Calculated properties

Calculations on a nearest-neighbor W$_\text{Hf}$–La$_\text{Hf}$ pair in ordered Hf$_{0.5}$Zr$_{0.5}$O$_2$ in #7 (polar orthorhombic phase, Hf and Zr in alternate (001) planes, charge -1, spin 1, about C1 symmetry, nucleus: Zr with 7 O at 2.01 to 2.34 Å, 3.44 Å from the atom with the most spin) with PBEsol on HSE06 geometries yield a site spin magnetisation (Voronoi-cell integration) of 0.025 electrons.

With r2SCAN meta-GGA, we obtain for a near-interface Ge dangling bond (three O neighbours) with an extra H, GeO$_2$ on Ge(111) (5.9 Å into the amorphous GeO2 from interface 2) (remark: one site in one model; its depth differs with its charge; a lower structure may be missing; not checked against measurements) a reaction energy ΔE for passivation with a reservoir of H$_2$ molecules (Fermi level in the middle of the germanium band gap, negative when exothermic) of -1.28 eV.

With PBEsol ΔSCF on r2SCAN+rVV10 geometries, we obtain for a C atom (bonded to H and 2 C, and to Ru of the surface; one of 4 alike) of intact adsorbed (benzene)(1,3-cyclohexadiene)ruthenium on bare RuAl (110) substrate (coverage 1.00 per nm²) (remark: not checked against measurements; partly dissociated, with a bond stretched by over 18%; at best metastable, as a reacted form is lower) a core-level C 1s binding-energy shift (relative to C bonded to H, 2 C and Ru in gaseous Ru(C6H6)(chd), a weighted mean over 8 such atoms, after adding the adsorbate-free surface's work function) of -1.13 eV.

Calculations on an isolated [100] nanowire with a diameter of 2.04 nm, made of Ir in #225 (88 atoms per repeat, 300 K, current along the wire) with r2SCAN meta-GGA (remark: not checked against measurements) yield a ballistic conductance of 37.1 G₀, a ballistic Landauer conductance per cross-sectional area G/A of 0.881 ×10¹⁵ S/m², a specific ballistic conductance (G/A) divided by its bulk value of 0.435 and a σ/σ$_{bulk}$ (same constant τ) of 0.167.

With HSE06 on r2SCAN+rVV10 geometries, we obtain for zb-GaN:Ca,Ge with Ca on 4.17% and Ge on 4.17% of cation sites (stress-free, one quasi-random Ga44Ca2Ge2N48 cell) (remark: this method missed its lab check) a calculated VBM–CBM gap (counting any defect levels) of 2.5 eV.

Calculations on a surface O atom (bonded to 3 Hf, and to N of the adsorbate; 1.2 Å below the adsorbate-free surface's top heavy atom) beside intact adsorbed NH on hydroxylated monoclinic HfO$_2$($\bar{1}$11) surface (2.3 terminal OH/nm², 2.3 bridging OH/nm²) (coverage 0.76 per nm²) with r2SCAN+rVV10 yield a smallest bond length d(O–Hf) of 2.23 angstrom, a maximum bond distance r$_{max}$(O–Hf) of 2.36 angstrom and a length of the O-N bond to the adsorbed species of 1.48 angstrom.

With rev-vdW-DF2, we obtain for the reaction ZrCpCl2* → ZrCpCl* + Cl* on Al-terminated D023-ZrAl3(110) (remark: this method puts whole depositions too far uphill) an energy of reaction with all species adsorbed separately of -0.20 eV.

With DD-r2SCAN, we obtain for a nearest-neighbor C$_\text{i}$–B$_\text{Si}$ pair in diamond cubic Si in #227 (net spin 0 μB at charge +1 and 1 μB at charge 0) a (+1/0) donor level above the valence band of 0.02 eV and a (+1/0) donor level below the conduction band of 1.13 eV.

Calculations on a Zn atom (bonded to 4 O; 2.46 Å from the defect) at an O vacancy with one H 3.0 Å away (charge -1; as H on metal; the missing O was bonded to 1 In and 3 Zn; the metals nearest to the vacant site are Zn at 1.4 Å, Zn at 1.5 Å, In at 2.1 Å, Zn at 2.5 Å and Zn at 3.2 Å) in amorphous In-Zn-O with In:Zn = 1:3 with r2SCAN meta-GGA (remark: not checked against measurements; a learned potential made the glass; it may ionize in a larger cell; metals trap two of the electrons, and in HSE06 such forms are almost never as stable as charge +1; without the cell's charged background, about 0.2 eV higher per unit of positive charge; with the core hole its sign may differ) yield a Zn 1s binding energy shift in the initial-state approximation, relative to the Zn mean in the pristine film of 0.18 eV and a change in the atom's initial-state Zn 1s binding energy on introducing the defect of 0.37 eV.

With harmonic transition-state theory on RPBE//rev-vdW-DF2, we obtain for the reaction Si3H8* → SiH3SiH2SiH2* + H* on Si-terminated C54-TiSi2(111) precovered with 5.9 I per nm² (1.36 nm² cell) (remark: it may split as it lands; the layer has a lower arrangement that the search missed; the layer rearranges into a higher form than its reference, and a lower one may exist; the reactant is unbound in this method, so this means little) a log₁₀ of the forward rate constant k$_f$ (s⁻¹) at 200 °C of 0.0, a log₁₀ of the forward rate constant k$_f$ (s⁻¹) at 300 °C of 2.0 and a log₁₀ of the forward rate constant k$_f$ (s⁻¹) at 400 °C of 3.3.

Calculations on Sb$_\text{N}$ in wurtzite AlN in #186 (charge +1, spin 1/2, about C3v symmetry, nucleus: Al with 4 N at 1.85 to 1.95 Å and 1 Al at 2.61 Å, 4.73 Å from the atom with the most spin, mean of 3 alike) with HSE06 hybrid DFT (remark: the isotropic part lacks core polarization) yield a principal ²⁷Al hyperfine coupling of smallest magnitude of 6.23 MHz, a principal ²⁷Al hyperfine coupling of second-largest magnitude of 6.52 MHz and a principal ²⁷Al hyperfine coupling of largest magnitude of 11.1 MHz.

With HSE06 (partly with r2SCAN force constants) + T-matrix and Boltzmann transport, we obtain for Zr on Ga's site in zinc-blende GaAs in F-43m (neutral, 1 unpaired electron, 1e20 defects/cm³) (remark: the same calculation in r2SCAN missed its lab check; leaves out scattering by the defect's spin or reorientation; from a small supercell, whose images affect the defect strongly) an average inverse phonon lifetime due to defects at 0.5 THz of 0.60 ns⁻¹, an average inverse phonon lifetime due to defects at 1 THz of 27 ns⁻¹, an average inverse phonon lifetime due to defects at 1.5 THz of 120 ns⁻¹, an average inverse phonon lifetime due to defects at 2 THz of 110 ns⁻¹, an average inverse phonon lifetime due to defects at 3 THz of 44 ns⁻¹ and an average inverse phonon lifetime due to defects at 4 THz of 4.3 ns⁻¹.

Calculations on the reaction AlH2(EtCp)* → AlH(EtCp)* + H* on Al-terminated NiAl(100) with r2SCAN+rVV10//rev-vdW-DF2 (remark: the same calculation in rev-vdW-DF2 missed its lab check) yield a TS energy vs. gas-phase reactant of -3.06 eV.

Calculations on interstitial K in cristobalite-like GeSe2 in I-42d with HSE06 hybrid DFT (remark: this charge state isn't settled) yield a minimum K–Se interatomic distance in charge state -1 of 2.90 angstrom and a minimum K–Se interatomic distance in charge state -3 of 2.96 angstrom.

With DFT (PBEsol), we obtain for the band of the N-H stretch of NH bonded to C and Hf (one mode per cell) at the reacting site after the step O-HfCl3* + MeNH2 → O-HfCl2(NHMe)* + HCl (earlier: HfCl4 binds at O-H and loses Cl as HCl) on SiO$_2$(101) (α-cristobalite, 4.9 single silanols/nm²) (1.6 nm² cell) (remark: not checked against measurements; another conformer than in r2SCAN+rVV10; the product may have lower forms; rough, from few k-points) an in-plane IR intensity per cell (x + y) of 15 km/mol.

Calculations on the reaction NH3(g) + CH3* → NH2* + CH4(g) (exchange with a surface group; the molecule's H atom bonds to the surface group's C atom, and the rest of the molecule stays on the surface) at a surface Ga atom on otherwise H-covered GaN(0001), strained by +3.0% in its plane (H on three top atoms in four, a neighbouring Ga bears H, 1.11 nm² cell) with transition-state theory on RPBE//r2SCAN+rVV10 (remark: not checked against measurements) yield a log10 r (r in s⁻¹ per free site), from the gas phase at 1 Torr and 700 °C of 0.2, a log10 r (r in s⁻¹ per free site), from the gas phase at 1 Torr and 900 °C of 0.6, a log10 r (r in s⁻¹ per free site), from the gas phase at 1 Torr and 1100 °C of 0.9, a lg(k/s⁻¹), adsorbed state → TS, at 700 °C of 5.9, a lg(k/s⁻¹), adsorbed state → TS, at 900 °C of 7.1 and a lg(k/s⁻¹), adsorbed state → TS, at 1100 °C of 8.0.

With r2SCAN meta-GGA, we obtain for Cu on Si's site near the interface of pseudomorphic Si0.75Ge0.25 on Si(001) (2.0 Å into the Si0.75Ge0.25 from interface 1, at a site bonded to 4 Si) (remark: one site in one model) a 0/-1 trap level above the Si$_{0.75}$Ge$_{0.25}$ valence band edge of 0.08 eV and a -1/-2 trap level above the Si$_{0.75}$Ge$_{0.25}$ valence band edge of 0.52 eV.

Calculations on the reaction Hf-O + H2 → Hf-H + H-O of one molecule with one Hf-O bond in amorphous La$_2$Hf$_2$O$_7$ network (at one 1.98 Å bond picked for a low transition state, with the attacked Hf bonded to 6 O, and the leaving O to 1 Hf and 2 La at angles of 106° and 128° to the bond) with r2SCAN+rVV10 (remark: barely checked against measurements; a learned potential made the glass; other bonds change too; probably about 0.2 eV too low, to judge by coupled cluster on molecules; the search is unsure in glasses with a metal; the attacked bond doesn't fully break) yield an E$_a$ (from the molecule's lowest state next to the bond) of 0.69 eV.

Calculations on Au$_\text{In}$ in ordered In$_{0.75}$Al$_{0.25}$As in #215 (an ordered alloy) with r2SCAN+rVV10 (remark: the spin is unsure) yield a no. of unpaired electrons for defect charge 0 of 0.0, a no. of unpaired electrons for defect charge -1 of 1, a no. of unpaired electrons for defect charge -2 of 0.0 and an Au site-projected magnetic moment inside the PAW augmentation sphere, defect charge -1 of 0.17 μB.

With r2SCAN with a full core hole, we obtain for an O atom (neighbours In at 2.06 Å (which has 4 O), In at 2.13 Å (6 O), In at 2.13 Å (6 O), In at 2.46 Å (6 O)) in amorphous In-Zn-O with In:Zn = 5:1 (defect-free, quenched sample 5, 1 eV broadening, energy scale calibrated to ZnO's measured peak) (remark: such values missed their lab check; a learned potential made the glass) a leading-edge position of the O K-edge XAS at σ$_{abs}$ = 0.25 Mb of 531.19 eV, a spectral centroid E$_c$ of the oxygen K-edge absorption in the range 528 to 548 eV of 538.46 eV, a position of the 1st of 2 absorption peaks at the O K edge of 534.1 eV and an O K-edge photoabsorption peak location (no. 2 of 2) of 539.4 eV.

With r2SCAN meta-GGA, we obtain for a substitutional vanadium impurity at the Si site paired with a substitutional Sc impurity at the Si site in 4H-SiC (on the quasi-cubic site of Si and the quasi-cubic site of Si, net spin 0 μB at charge 0 and 1 μB at charge -1, in a metastable form at charge 0) (remark: this method missed its lab check) a (0/-1) acceptor level above the valence band of 1.47 eV and a (0/-1) acceptor level below the conduction band of 1.14 eV.

With CCSD(T)//ωB97X-D3(BJ), we obtain for the gas-phase proton-transfer reaction Al(CH$_3$)$_2$Cl + CH$_3$SH → Al(CH$_3$S)(CH$_3$)$_2$ + HCl a molar reaction enthalpy Δ$_r$H at T = 298 K of 59.0 kJ mol⁻¹.

With LAK on r2SCAN geometries, we obtain for an O atom (bonded to 2 In and 1 Ga; 1.61 Å from the defect) at an O vacancy (charge +2; the missing O was bonded to 3 In; nearest metals In at 1.8 Å, In at 2.1 Å, In at 2.5 Å, In at 3.3 Å and Ga at 3.3 Å) in amorphous In-Ga-O with In:Ga = 2:1 (remark: such values missed their lab check; a learned potential made the glass; includes a lasting rearrangement of the glass) a ¹⁷O quadrupolar coupling constant C_Q of 4.34 MHz.

Calculations on AlAs (F-43m) with Ge on 6.25% of the Al sites (1.4×10²¹ cm⁻³) (periodic array of neutral dopants, at the undoped r2SCAN lattice) with r2SCAN meta-GGA (remark: not checked against measurements) yield a mean normal strain (ε$_{xx}$ + ε$_{yy}$ + ε$_{zz}$)/3 on freeing the cell of 0.232 %, a fractional lattice constant change divided by dopant number density of 1.70 Å3 and a calculated energy gap change attributable purely to doping-induced lattice strain of 0.011 eV.